Simulation summary

monoclinic Pb<sub>5</sub>SSe<sub>4</sub> [C2/m], biaxially strained by +1% in the (001) plane
functional: GGA-PBEsol
strain energy: 1.697 meV per atom
average in-plane stress (σ<sub>xx</sub> + σ<sub>yy</sub>)/2 (tensile > 0): 0.995 GPa

tetragonal Rb<sub>3</sub>NiO<sub>2</sub> [P4<sub>2</sub>/mnm], +0.75% uniaxial deformation along [110]
functional: SevenNet-0 (machine-learned potential)
strain energy: 0.181 meV per atom
axial stress under uniaxial loading (tensile positive): 0.301 GPa

zircon scandium vanadate, biaxially strained by +3% in the (001) plane
functional: r²SCAN
strain energy: 16.25 meV per atom
average in-plane stress (σ<sub>xx</sub> + σ<sub>yy</sub>)/2 (tensile > 0): 7.141 GPa

rhombohedral Co<sub>3</sub>Al<sub>2</sub> [R-3m], -1.6% uniaxial deformation along [0001]
functional: MACE-MPA-0 (machine-learned potential)
strain energy: 2.668 meV per atom
axial stress under uniaxial loading (tensile positive): -4.196 GPa

orthorhombic dichromium boride, +1.5% uniaxial deformation along [100]
functional: r²SCAN
strain energy: 3.225 meV per atom
axial stress under uniaxial loading (tensile positive): 7.563 GPa

tetragonal manganese distannide [I4/mcm], +2.4% uniaxial deformation along [001]
functional: SevenNet-l3i5 (machine-learned potential)
strain energy: 3.480 meV per atom
axial stress under uniaxial loading (tensile positive): 2.178 GPa

YScSe [P4/nmm], +1.6% biaxial strain in the (001) plane, other dimensions held
functional: MACE-MPA-0 (machine-learned potential)
strain energy: 6.411 meV per atom
average in-plane stress (σ<sub>xx</sub> + σ<sub>yy</sub>)/2 (tensile > 0): 2.808 GPa

monoclinic In<sub>3</sub>Ga<sub>4</sub>AlAs<sub>8</sub> [Pm], biaxially strained by +1% in the (010) plane
functional: DFT-LDA
strain energy: 2.058 meV per atom
average in-plane stress (σ<sub>xx</sub> + σ<sub>yy</sub>)/2 (tensile > 0): 1.347 GPa

trigonal WTi<sub>2</sub>S<sub>2</sub>Se<sub>4</sub> [P3m1], biaxially strained by -1% in the (0001) plane
functional: PET-OMat-S+D3(BJ) (machine-learned potential)
strain energy: 2.647 meV per atom
average in-plane stress (σ<sub>xx</sub> + σ<sub>yy</sub>)/2 (tensile > 0): -2.124 GPa

tetragonal Ca<sub>2</sub>Au<sub>4</sub>Zn<sub>3</sub>Ga [P-4m2], -3% uniaxial deformation along [110]
functional: GGA-PBEsol
strain energy: 2.924 meV per atom
axial stress under uniaxial loading (tensile positive): -1.853 GPa

stannite-type Cu<sub>2</sub>CdGeTe<sub>4</sub>, -1% uniaxial deformation along [001]
functional: GGA-PBEsol
strain energy: 0.318 meV per atom
axial stress under uniaxial loading (tensile positive): -0.337 GPa

monoclinic Ag<sub>4</sub>CuNiSn<sub>2</sub> [Pm], +1% uniaxial deformation along [100]
functional: PET-OMat-S (machine-learned potential)
strain energy: 0.188 meV per atom
axial stress under uniaxial loading (tensile positive): 0.336 GPa

orthorhombic Fe<sub>4</sub>Si<sub>3</sub>Ge<sub>3</sub> [C222], +0.75% uniaxial deformation along [001]
functional: GGA-PBEsol
strain energy: 0.495 meV per atom
axial stress under uniaxial loading (tensile positive): 1.769 GPa

quaternary Heusler CrFeCoGe [F-43m], +1.6% biaxial strain in the (001) plane
functional: MACE-MPA-0 (machine-learned potential)
strain energy: 2.109 meV per atom
average in-plane stress (σ<sub>xx</sub> + σ<sub>yy</sub>)/2 (tensile > 0): 1.969 GPa

triclinic Ta<sub>3</sub>NbO<sub>10</sub> [P1], +1.5% uniaxial deformation along [100]
functional: r²SCAN
strain energy: 1.287 meV per atom
axial stress under uniaxial loading (tensile positive): 2.523 GPa

rhombohedral potassium hexachlorocadmate [R-3c], biaxially strained by +3% in the (0001) plane
functional: GGA-PBEsol
strain energy: 4.481 meV per atom
average in-plane stress (σ<sub>xx</sub> + σ<sub>yy</sub>)/2 (tensile > 0): 0.915 GPa

stannite-type Cu<sub>2</sub>HgSnSe<sub>4</sub>, biaxially strained by -2% in the (001) plane
functional: AM05
strain energy: 3.566 meV per atom
average in-plane stress (σ<sub>xx</sub> + σ<sub>yy</sub>)/2 (tensile > 0): -1.159 GPa

orthorhombic TaPt<sub>2</sub>Pd [Pmmn], biaxially strained by -1.6% in the (001) plane
functional: SevenNet-l3i5 (machine-learned potential)
strain energy: 7.688 meV per atom
average in-plane stress (σ<sub>xx</sub> + σ<sub>yy</sub>)/2 (tensile > 0): -4.926 GPa

Cu4Al [P213], +2% biaxial strain in the (110) plane
functional: EAM (force field)
strain energy: 2.672 meV per atom
average in-plane stress (σ<sub>xx</sub> + σ<sub>yy</sub>)/2 (tensile > 0): 1.633 GPa

MgHg2ZnTe4 [Pmm2], -1% uniaxial strain along [001]
functional: optB88-vdW
strain energy: 0.223 meV per atom
axial stress under uniaxial loading (tensile positive): -0.203 GPa

Hg2PoTe [P4/mmm], +3% uniaxial strain along [110]
functional: HSE
remark: doubtful
strain energy: 5.755 meV per atom

trigonal Hg<sub>3</sub>ZnS<sub>2</sub>Te<sub>2</sub> [P3m1], biaxially strained by +2.4% in the (0001) plane
functional: Stillinger-Weber (force field)
strain energy: 8.032 meV per atom
average in-plane stress (σ<sub>xx</sub> + σ<sub>yy</sub>)/2 (tensile > 0): 1.946 GPa

tetragonal TiNbN<sub>2</sub> [P4/mmm], biaxially strained by -1.6% in the (001) plane
functional: r²SCAN
remark: doubtful
strain energy: 11.87 meV per atom

ilmenite-type CuVO<sub>3</sub> [R-3], +4.5% uniaxial deformation along [0001]
functional: BLYP
strain energy: 7.090 meV per atom
axial stress under uniaxial loading (tensile positive): 5.399 GPa